According to transition-state theory on optB88-vdW//r2SCAN+rVV10, the reaction [C5H4N]* + Mo(PhEt)2 → [C5H4N]Mo(PhEt)* + PhEt (Mo(PhEt)2 = bis(ethylbenzene)molybdenum) at a full inhibitor layer of pyridine (bound by pyridine → C5H4N* + ½ H2; 4.7 per nm²) on bare W(110) (1.48 nm² cell, gas at 10 Pa) (remark: not checked against measurements; from a constrained structure, not a true saddle; with estimated vibrations) has a lg(k/s⁻¹) for the reaction starting from the adsorbed state, 250 °C of -35.8.
According to transition-state theory on rev-vdW-DF2//r2SCAN+rVV10, the reaction N-H* + Ru(tmm)(CO)3 → N-Ru(CO)3(tmm·H)* (Ru(tmm)(CO)3 = tricarbonyl(trimethylenemethane)ruthenium) at a full inhibitor layer of CF3COOH (bound by CF3COOH + NH2* → C2O2F3* + NH3; 3.4 per nm²) on a-Si3N4 with 4.3 NH2/nm² and 4.3 NH/nm² (at a gas pressure of 10 Pa, in a 1.16 nm² simulation cell) (remark: not checked against measurements; from a constrained structure, not a true saddle; its edge-sharing tetrahedra may be unusually reactive; one patch of a glass that a learned potential made; the slab has a lower form; the true top may be higher; with estimated vibrations) has a lg(k/s⁻¹) for the reaction starting from the adsorbed state, 250 °C of -8.0.
According to transition-state theory on HSE06-D3(BJ)//r2SCAN+rVV10, the reaction PH2(tBu) → PH(tBu)* + H* (PH2(tBu) = (tert-butyl)phosphine) on non-crystalline Al2O3 with 7.2 surface OH groups per square nanometer (at a gas pressure of 10 Pa, in a 1.11 nm² simulation cell) (remark: r2SCAN+rVV10 missed its lab check on sticking probabilities; one patch of a glass that a learned potential made; the slab has a lower form; with estimated vibrations) has a lg(k/s⁻¹) for the reaction starting from the adsorbed state, 250 °C of -11.0.
At the transition-state theory on rev-vdW-DF2//r2SCAN+rVV10 level, the reaction Ru(C6H6)(chd) → C12H13Ru* + H* (by C-H scission; Ru(C6H6)(chd) = (benzene)(1,3-cyclohexadiene)ruthenium) at a full inhibitor layer of butanethiol (bound by BuSH → C4H9S* + ½ H2; 5.7 per nm²) on clean ruthenium (0001) surface (at a gas pressure of 10 Pa, in a 1.57 nm² simulation cell) (remark: not checked against measurements; a surface atom is drawn up, over an unknown barrier; from a constrained structure, not a true saddle; with estimated vibrations) shows a lg(k/s⁻¹) for the reaction starting from the adsorbed state, 250 °C of -57.7.
According to transition-state theory on HSE06-D3(BJ)//r2SCAN+rVV10, the reaction O-H* + RuO4 → O-RuO3(OH)* at a full inhibitor layer of butyltrihydroxysilane (bound by Si(nBu)(OH)3 + H* → SiC4H11O2* + H2O; 2.8 per nm²) on non-crystalline SiO2 with 4.1 surface OH groups per square nanometer (at a gas pressure of 10 Pa, in a 1.45 nm² simulation cell) (remark: not checked against measurements; one patch of a glass that a learned potential made; the slab has a lower form; with estimated vibrations) has a lg(k/s⁻¹) for the reaction starting from the adsorbed state, 250 °C of -3.7.
According to transition-state theory on rev-vdW-DF2//r2SCAN+rVV10, the reaction O-H* + Ru(EtCp)2 → O-Ru(EtCp)* + EtCpH (Ru(EtCp)2 = bis(ethylcyclopentadienyl)ruthenium) at a full inhibitor layer of butylphosphonic acid (bound by BuPO3H2 + OH* → PC4H10O3* + H2O; 3.3 per nm²) on non-crystalline HfO2 with 6.7 surface OH groups per square nanometer (at a gas pressure of 10 Pa, in a 1.19 nm² simulation cell) (remark: not checked against measurements; one patch of a glass that a learned potential made; with estimated vibrations) has a lg(k/s⁻¹) for the reaction starting from the adsorbed state, 250 °C of -22.4.
At the transition-state theory on rev-vdW-DF2//r2SCAN+rVV10 level, the reaction O-[C6H11]* + MoCl5 → O-MoCl4* + [C6H11]Cl at a full inhibitor layer of 3-hexyne (bound by hexyne + H* → C6H11*; 2.7 per nm²), less one molecule per cell, on amorphous TiO2 with 4.1 OH per nm² (1.46 nm² cell, gas at 10 Pa) (remark: not checked against measurements; an unconfirmed saddle; one patch of a glass that a learned potential made; with estimated vibrations) shows a lg(k/s⁻¹) for the reaction starting from the adsorbed state, 400 °C of 0.8.
At the transition-state theory on HSE06-D3(BJ)//r2SCAN+rVV10 level, the reaction O-H* + Ru(tmm)(CO)3 → O-Ru(CO)3(tmm·H)* (Ru(tmm)(CO)3 = tricarbonyl(trimethylenemethane)ruthenium) at a full inhibitor layer of aniline (bound by aniline + OH* → C6H6N* + H2O; 2.3 per nm²), less one molecule per cell, on hydroxylated m-ZrO2(-111) with 4.5 bridging OH/nm² (at a gas pressure of 10 Pa, in a 1.33 nm² simulation cell) (remark: not checked against measurements; other bonds change too; with estimated vibrations) shows a lg(k/s⁻¹) for the reaction starting from the adsorbed state, 250 °C of 2.0.
At the transition-state theory on rev-vdW-DF2//r2SCAN+rVV10 level, the reaction MoCl5 → MoCl5* (between the inhibitors) at a full inhibitor layer of trimethoxy(propyl)silane (bound by Si(nPr)(OMe)3 → SiC6H15O3* + ½ H2; 1.8 per nm²) on bare Pt(111) (1.67 nm² cell, gas at 10 Pa) (remark: not checked against measurements; from a constrained structure, not a true saddle; the adsorbed precursor is ionized, so this holds only at about one per cell; the inhibitors move aside, over an unknown barrier; the top may be a constrained point on the way into the layer; with estimated vibrations) shows a lg(k/s⁻¹) for the reaction starting from the adsorbed state, 400 °C of 8.8.
At the transition-state theory on rev-vdW-DF2//r2SCAN+rVV10 level, the reaction N-H* + Mo(cht)(CO)3 → N-Mo(CO)3(cht·H)* (Mo(cht)(CO)3 = tricarbonyl(cycloheptatriene)molybdenum) on AlN(0001) surface terminated by NH2 on three quarters of the top Al and by NH3 on the remaining quarter (at a gas pressure of 10 Pa, in a 1.00 nm² simulation cell) (remark: this method missed its lab check on sticking probabilities; the polar slab has an unscreened field; with estimated vibrations) shows a lg(k/s⁻¹) for the reaction starting from the adsorbed state, 250 °C of -11.8.
According to transition-state theory on optB88-vdW//r2SCAN+rVV10, the reaction CoCp2 → Co(C5H5)* + C5H5* (CoCp2 = bis(cyclopentadienyl)cobalt) at a full inhibitor layer of butanethiol (bound by BuSH → C4H9S* + ½ H2; 6.1 per nm²), less one molecule per cell, on clean copper (111) surface (at a gas pressure of 10 Pa, in a 1.48 nm² simulation cell) (remark: not checked against measurements; a surface atom is drawn up, over an unknown barrier; from a constrained structure, not a true saddle; with estimated vibrations) has a lg(k/s⁻¹) for the reaction starting from the adsorbed state, 250 °C of -23.5.
At the transition-state theory on rev-vdW-DF2//r2SCAN+rVV10 level, the reaction [C2H3O2]* + Ru(tmm)(CO)3 → [C2H3O2]Ru(tmm)(CO)2* + CO (Ru(tmm)(CO)3 = tricarbonyl(trimethylenemethane)ruthenium) at a full inhibitor layer of acetic acid (bound by AcOH + OH* → C2H3O2* + H2O; 5.7 per nm²), less one molecule per cell, on model of the native oxide film on cobalt, wurtzite CoO(0001) with bridging OH at a surface density of 5.7 nm⁻² (at a gas pressure of 10 Pa, in a 1.40 nm² simulation cell) (remark: not checked against measurements; an unconfirmed saddle; this method nearly closes the oxide's gap; with estimated vibrations) shows a lg(k/s⁻¹) for the reaction starting from the adsorbed state, 250 °C of -14.4.
According to transition-state theory on rev-vdW-DF2//r2SCAN+rVV10, the reaction [C4H7O]* + Mo(PhEt)2 → [C4H7O]Mo(PhEt)* + PhEt (Mo(PhEt)2 = bis(ethylbenzene)molybdenum) at a full inhibitor layer of butanal (bound by butanal → C4H7O* + ½ H2; 5.9 per nm²), less one molecule per cell, on clean molybdenum (110) surface (at a gas pressure of 10 Pa, in a 1.54 nm² simulation cell) (remark: not checked against measurements; from a constrained structure, not a true saddle; the true top may be higher; with estimated vibrations) has a lg(k/s⁻¹) for the reaction starting from the adsorbed state, 250 °C of -17.7.
At the transition-state theory on rev-vdW-DF2//r2SCAN+rVV10 level, the reaction [C4H9S]* + Hf(NMe2)4 → NMe2* + [C4H9S]Hf(NMe2)3 (Hf(NMe2)4 = tetrakis(dimethylamido)hafnium) at a full inhibitor layer of butanethiol (bound by BuSH → C4H9S* + ½ H2; 6.1 per nm²), less one molecule per cell, on bare Co(0001) (1.47 nm² cell, gas at 10 Pa) (remark: not checked against measurements; an inhibitor lifts off the surface, over an unknown barrier; from a constrained structure, not a true saddle; with estimated vibrations) shows a lg(k/s⁻¹) for the reaction starting from the adsorbed state, 250 °C of -31.3.
At the transition-state theory on rev-vdW-DF2//r2SCAN+rVV10 level, the reaction Si-H* + MoO2Br2 → Si-(MoO2Br2·H)* on Si(100) (2×1) reconstructed surface with every dimer atom capped by one H (at a gas pressure of 10 Pa, in a 1.18 nm² simulation cell) (remark: this method missed its lab check on sticking probabilities; with estimated vibrations) shows a lg(k/s⁻¹) for the reaction starting from the adsorbed state, 250 °C of 5.6.